Simulation summary

Task: estimate the r²SCAN result for Au6In2Ag (C2/m).
Answer: average distance from the Ag site to its 10 nearest neighbors 2.925 Å